Calculated properties

Ag2 Ba1 P2 Sr1 (P-3m1), sulfur dopant on a phosphorus site, 1 in 8 by r2SCAN+rVV10 => energy of substitution -0.49 eV
fluorite-type PtIn2, hafnium dopant on a platinum site, 1 in 8 by LDA (remark: doubtful: it includes the strain energy of another functional's geometry) => energy of substitution 3.20 eV
ordered ZnS0.625Te0.375 (P3m1), mercury dopant on a zinc site (site 6 of 8), 1 in 32 by optB88-vdW (remark: doubtful: it includes the strain energy of another functional's geometry) => energy of substitution 1.00 eV
Au1 La5 Sn2 (Pbam), arsenic dopant on a tin site, 1 in 8 by HSE06 => energy of substitution -0.85 eV
Ca2 O4 Sn1 (Pbam), iridium dopant on a tin site, 1 in 4 by r²SCAN => energy of substitution 3.47 eV
Hg2Zn4SeTe5 (Cm), Cd substituting for Hg (next to 2 Se and 2 Te), 1 in 6 by r²SCAN => energy of substitution -0.87 eV
SbBO3, P substituting for Sb in a sheet, 1 in 6 by PBEsol => energy of substitution -0.31 eV
Al2 Ca1 Te4 (Cccm), germanium dopant on an aluminum site, 1 in 12 by PBEsol+D3 (remark: doubtful: it includes the strain energy of another functional's geometry) => energy of substitution 1.37 eV
Ca1 O4 Ti2 (Cmcm), phosphorus dopant on an oxygen site (next to 2 Ca and 3 Ti), 1 in 24 by MACE-MPA-0 (machine-learned potential) => energy of substitution 6.34 eV
As5 Ga6 In1 P2 (Imm2), germanium dopant on a gallium site (site 5 of 6), 1 in 12 by PBEsol => energy of substitution 1.32 eV
ilmenite CdSnO3 (R-3), C substituting for O, 1 in 24 by PBEsol => energy of substitution 7.64 eV
Co5 Fe6 Pt1 (P-3m1), ruthenium dopant on an iron site (next to 8 Co and 6 Fe), 1 in 18 by r2SCAN-L (remark: doubtful: it includes the strain energy of another functional's geometry) => energy of substitution 0.69 eV
Mn1 Rh2 Ti1 (P4/mmm), copper dopant on a manganese site, 1 in 8 by PBEsol => energy of substitution -0.15 eV
Ni3 Ru1 Si4 Ti4 (Pm), antimony dopant on a silicon site (site 4 of 4), 1 in 8 by SOGGA (remark: doubtful: it includes the strain energy of another functional's geometry) => energy of substitution 1.26 eV
K2 Li2 Te4 Zr1 (C2), yttrium dopant on a zirconium site, 1 in 4 by HSE06 => energy of substitution 0.47 eV
C1 Co1 La2 Mg1 (P4/mmm), silicon dopant on a carbon site, 1 in 6 by PBEsol => energy of substitution 0.24 eV
B2 Co1 Mn2 (Cmmm), palladium dopant on a cobalt site, 1 in 6 by r²SCAN => energy of substitution 0.61 eV
Cd1 O3 Sn1 Zn1 (P21/m), lithium dopant on a zinc site, 1 in 4 by rVV10 => energy of substitution -0.51 eV
Cu1 Sc2 Si3 (Fmmm), yttrium dopant on a scandium site (next to 2 Cu and 10 Si), 1 in 12 by PBEsol => energy of substitution -0.26 eV
Cd2 Mg1 O6 Zn3 (Pm), mercury dopant on a cadmium site (site 1 of 2), 1 in 4 by PBEsol => energy of substitution 1.59 eV
Ga3Al4P6As (Cm), Si substituting for Ga (site 1 of 3), 1 in 9 by PET-OMat-S (machine-learned potential) => energy of substitution 0.67 eV
C1 N2 O2 Yb2 (P-3m1), sulfur dopant on a nitrogen site, 1 in 8 by PBEsol => energy of substitution 0.32 eV
In2GaAlAs4 (P3m1), Mg substituting for In (site 1 of 2), 1 in 8 by r²SCAN => energy of substitution -0.01 eV
Pd1 Se2 (Pa-3), rhenium dopant on a palladium site, 1 in 8 by HSE06 => energy of substitution 0.21 eV
MgCu4In (F-43m), Al substituting for In, 1 in 4 by LDA => energy of substitution -0.11 eV
Sr2H3B5O11 (C2), N substituting for O (site 6 of 6), 1 in 22 by r2SCAN+rVV10 => energy of substitution 5.12 eV
Hf4NiGe4 (C2/m), V substituting for Hf (14-fold site), 1 in 12 by HSE06 (remark: doubtful: it includes the strain energy of another functional's geometry) => energy of substitution 1.54 eV
Hf3 In1 N2 (P63/mmc), silicon dopant on an indium site, 1 in 6 by PBEsol => energy of substitution -0.32 eV
Ba2 Cu1 Pd4 Sn3 (P-4m2), strontium dopant on a barium site, 1 in 8 by HSE06 => energy of substitution -0.04 eV
Al3 Ca2 Si4 (P21), magnesium dopant on a calcium site (site 1 of 2), 1 in 8 by HSE06 => energy of substitution 1.29 eV
fluorite-type NiSi2, indium dopant on a nickel site, 1 in 16 by PBEsol => energy of substitution 4.89 eV
Fe5Al8 (I-43m), Ru substituting for Fe (13-fold site), 1 in 10 by MS1 (remark: doubtful: it includes the strain energy of another functional's geometry) => energy of substitution -1.00 eV